DFT results

We ran r2SCAN on LiTbSe2 [#166] and found that its in-plane (ab) hole effective mass is 1.9 m0 and its hole effective mass along the c axis is 0.35 m0.

When MnNi2Au [P4/mmm] is calculated with r2SCAN, the Ni quadrupolar coupling magnitude is 6.54 MHz and the max. NQR freq. (Ni) is 3.56 MHz.

We ran r2SCAN on HfPdCuAl [P-6m2] and found that its plasma energy is 3.84 eV, its Fermi-surface rms average of v_F is 4.07 ×10⁵ m/s, its ρλ is 15.2 ×10⁻¹⁶ Ω m², its ħω_p,min is 2.43 eV, its largest principal value of ω_p is 4.38 eV and its resistivity–mean free path product along the best axis is 12.4 ×10⁻¹⁶ Ω m².

We ran r2SCAN+rVV10 on Rb2Li3I5 [#12] and found that its Rb-site V_zz is -1.04 ×10²¹ V/m², its η of the EFG at Rb is 0.13, its Rb quadrupolar coupling magnitude is 3.36 MHz and its max. NQR freq. (Rb) is 1.68 MHz.

When AgNiF3 [#148] is calculated with r2SCAN+U, the mean Bader charge on silver atoms is 0.78 e, the mean Bader charge on nickel atoms is 1.48 e and the mean Bader charge on fluorine atoms is -0.76 e.

When VFe3Ga [Cmcm] is calculated with r2SCAN, the V 3d projected DOS at the Fermi level (states/eV per V atom) is 0.68, the Fe 3d projected DOS at the Fermi level (states/eV per Fe atom) is 0.61, the Ga 4s projected DOS at the Fermi level (states/eV per Ga atom) is 0.021 and the Ga 4p projected DOS at the Fermi level (states/eV per Ga atom) is 0.21.

We ran r2SCAN on Mg2Co2Ga [Immm] and found that its nearest-neighbour spacing d(Co–Co) is 2.35 Å, its Co–Ga nearest-neighbor distance is 2.39 Å and its Mg–Co nearest-neighbor distance is 2.70 Å.

When SrCaLa2Co [#123] is calculated with r2SCAN, the wavelength at the reflectance minimum is 410 nm and the R at the reflectance dip is 51 %.